Calculated properties

At the r2SCAN+rVV10 level, Be-doped antipolar orthorhombic Pbca HfO$_2$ with 3.12% Be on the cation sites and 1.56% charge-compensating O vacancies on the O sites (stress-free, one quasi-random Hf31BeO63 cell) shows an effective coordination number of Be of 3.0, a mean bond length of Be of 1.575 Å, an effective coordination number of Hf of 6.7, a mean bond length of Hf of 2.129 Å, an effective coordination number of O of 3.3 and a mean bond length of O of 2.103 Å. According to r2SCAN, the point defect Na$_{i}$ in baddeleyite (zirconium oxide) has a distance from the Na atom to its nearest neighbour, O (charge 0) of 2.07 Å. At the binary-encounter-Bethe (BEB) theory on Hartree-Fock orbitals with an ωB97M-V threshold level, gaseous AsCl2(NHMe) (name: dichloro(methylamino)arsine) (remark: not checked against measurements) shows a total electron-impact ionization cross section at 10 eV of 0.0336 Å², a total electron-impact ionization cross section at 12 eV of 0.445 Å², a total electron-impact ionization cross section at 15 eV of 2.01 Å², a total electron-impact ionization cross section at 20 eV of 5.37 Å², a total electron-impact ionization cross section at 30 eV of 10.1 Å² and a total electron-impact ionization cross section at 50 eV of 13.9 Å². According to r2SCAN+rVV10//rev-vdW-DF2, adsorbed layer of Co atoms on Si-terminated CoSi$_2$(111) (1.12 nm² cell) (remark: not checked against measurements; lies above a mixture of thinner and denser layers in rev-vdW-DF2) has a mean formation energy per adsorbate (10.8 per nm², against Co(s)) of 0.36 eV. At the r2SCAN + transition-state theory with a kT/h prefactor level, a near-interface Si dangling bond with two C and one N back-bonds at nitrided SiO₂ on 4H-SiC(112̄0) (0.6 Å into the 4H-SiC from interface 2, total charge 0, reaction: Si-H → bare Si + H in a nearby bond) (remark: one path at one site in one model; the bonds that change differ from those named; the same calculation in HSE06 missed its lab check) shows a log10 of the zero-point-corrected forward rate per second (at 125 °C) of -25.5, a log10 of the zero-point-corrected forward rate per second (at 400 °C) of -9.6, a log10 of the zero-point-corrected reverse rate per second (at 125 °C) of 8.7 and a log10 of the zero-point-corrected reverse rate per second (at 400 °C) of 10.6. According to ωB97M-V/SMD//B3LYP-D4, hydrolytic Si–C scission aided by NH$_3$(aq) in the Si(OSiH$_3$)$_3$-CH$_3$ cluster representing a low-k SiCOH dielectric (3 further explicit waters, etchant at 1 mol/L, associative path) (remark: this method missed its lab check; the change with temperature is unreliable) has a Gibbs energy barrier at 80 °C (largest rise from the reactants or any minimum reached first) of 181.7 kJ/mol and a log10 of the Eyring rate per bond in s⁻¹ (80 °C, 1 mol/L of etchant) of -14.0. At the RPBE level, the bcc Mo(110)–hcp Ru(0001)–bcc Mo(110) double-interface system (Ru thickness: 2 atomic layers) (listed from the bottom up, matched at 14:15:14 surface cells, strained by up to 1.8%, each crystal's close-packed rows turned from the last one's by 11° then 11°) (remark: the same calculation in r2SCAN missed its lab check; an idealized interface; a layer is distorted or partly rebuilt) shows a work of adhesion (between the Ru and the upper Mo) of 4.63 J/m². According to transition-state theory on rev-vdW-DF2//r2SCAN+rVV10, the etch step (*O)2SiF2 + COF2(g) → (*O)SiF3 + *OCOF (COF2 breaking the Si-O back bond; once the site has reacted with 1 HF) on noncrystalline SiO$_2$ surface with 4.1 OH per 100 Å² (at the Si that starts bonded to F at 1.57, F at 1.58, O at 1.59 and O at 1.61 Å, whose 1.61 Å bond breaks, 1.45 nm² cell) (remark: r2SCAN+rVV10 missed its lab check on barriers; one patch of a glass that a learned potential made; one site of one small amorphous model; the surface is metastable, as it has a lower form) has a log10 of the rate of crossing the barrier in s⁻¹ (from the gas at 1 Torr, per free site, 25 °C) of -21.9, a log10 of the rate of crossing the barrier in s⁻¹ (from the gas at 1 Torr, per free site, 250 °C) of -12.4, a log10 of the rate of crossing the barrier in s⁻¹ (from the gas at 1 Torr, per free site, 600 °C) of -7.1, a log10 of the rate constant of crossing the barrier in s⁻¹ (from the adsorbed state, 25 °C) of -18.8, a log10 of the rate constant of crossing the barrier in s⁻¹ (from the adsorbed state, 250 °C) of -6.0 and a log10 of the rate constant of crossing the barrier in s⁻¹ (from the adsorbed state, 600 °C) of 0.8. According to PBE0-D3(BJ)/SMD//B3LYP-D4 with no outer waters, the aqueous conversion of [WO2(C2H4NO2)(C2H5NO2)(OH)] (distorted octahedral, singlet, ligand bound by 1 amine N and 2 carboxyl O, protonated at amine N) to [WO2(C2H4NO2)2] (octahedral, singlet, ligand bound by 2 amine N and 2 carboxyl O) (balanced by liquid water; ligand, in any protonation state: glycinate) (remark: not checked against measurements) has a standard Gibbs energy change at 25 °C of 6.3 kJ/mol. At the LAK on r2SCAN geometries level, a Zn atom (bonded to 5 O at 1.93 to 2.39 Å) in low-density a-InGaZnO$_4$ (ρ = 5.24 g/cm³) (defect-free, quenched sample 2) (remark: such values missed their lab check; a learned potential made the glass) shows a quadrupole coupling C_Q of ⁶⁷Zn of -24.9 MHz. At the RPBE ΔSCF on r2SCAN+rVV10 geometries level, an N atom (in C12H29N3Ta; bonded to C and Ta) of reacted Ta(NtBu)(NEt2)3 (split into C12H29N3Ta (on Si and Ti) and C4H10N (on Si and Ti)) on clean C54 TiSi$_2$(001) surface (coverage 0.64 per nm²) (remark: its lab check passed, but had no case like this; the thin slab distorts; the surface is metastable, as it has a lower form; other products may be lower) shows a core-level N 1s binding energy (from the Fermi level, calibrated to one measured line) of 396.59 eV. At the HSE06 level, free-standing 2H-WTe$_2$ monolayer with an W interstitial inside the layer (remark: such values missed their lab check) shows a transition level above valence band (+1/0) of 0.31 eV, a transition level below conduction band (+1/0) of 1.22 eV, a transition level relative to the vacuum level (+1/0) of -4.69 eV, a transition level above valence band (0/-1) of 1.38 eV, a transition level below conduction band (0/-1) of 0.15 eV and a transition level relative to the vacuum level (0/-1) of -3.62 eV.